Simulation summary

Crystal; Symmetry; System; Method; Relaxed interlayer distance between layers 1 and 2 from the top [Å]; Relaxed interlayer distance between layers 2 and 3 from the top [Å]; Relaxed interlayer distance between layers 3 and 4 from the top [Å]
scandium trialuminide; Pm-3m, No. 221; free-standing (100) nanofilm (thickness 1.02 nm), thickness 5 atomic layers, two Al-terminated surfaces, plus an ordered top-side H adlayer, areal density 6 at./nm²; r2SCAN; 2.043; 2.037; 2.065
platinum; Fm-3m, No. 225; free-standing (110) nanofilm (thickness 0.69 nm), 5-atomic-layer-thick film; PBEsol; 1.159; 1.470; 1.470
PtAl; P213, No. 198; free-standing (110) nanofilm (thickness 0.69 nm), 12-layer slab, Al-terminated on both sides, surface layer 0.65 Å above the next Al/Pt layer before relaxation; r2SCAN; 0.528; 0.539; 0.245
trimolybdenum silicide; Pm-3n, No. 223; free-standing (100) nanofilm (thickness 0.67 nm), 5-layer slab, Mo/Si-terminated on both sides; r2SCAN; 0.989; 1.314; 1.314
RuAl; Pm-3m; free-standing 1.04 nm thick (100) film, 7 atomic layers, both faces Al-terminated, with 5.6 O atoms/nm² adsorbed in an ordered layer on the top face; r2SCAN; 1.397; 1.518; 1.469
cobalt; P63/mmc, No. 194; free-standing (0001) nanofilm (thickness 2.97 nm), 15-atomic-layer-thick film; PBEsol; 1.925; 2.013; 1.968
IrAl; Pm-3m, No. 221; free-standing (110) nanofilm (thickness 1.06 nm), 5 atomic layers thick, top surface covered by an ordered fluorine overlayer at 7.9 atoms nm⁻²; r2SCAN; 2.162; 2.095; 2.113